Simulation summary

Formula & Symmetry & Case & Method & Formation energy for E$_F$ in the middle of the band gap [eV] \\
\hline
Nb$_2$Ba$_4$O$_9$ & P6$_3$/m & Tm$_{\mathrm{Ba}}$, Wyckoff position 4f (1/3, 2/3, 0.14), most favorable growth conditions for the defect & r2SCAN with HSE06 band edges & 0.35 \\